Computed values

DFT-r2SCAN predicts that BeGaSiN3 [No. 9] has a hole mass (harmonic mean over directions) of 0.810 m_e, a shear modulus (Hill average) of 153.4 GPa, a Young's modulus (Hill average) of 373.1 GPa, a Poisson's ratio (Hill average) of 0.216, a longitudinal speed of sound in a polycrystal of 9.783 km/s and a transverse speed of sound in a polycrystal of 5.888 km/s.

mBJ gives Cd2SeTe [I-42d] a hole mass (harmonic mean over directions) of 0.395 m_e.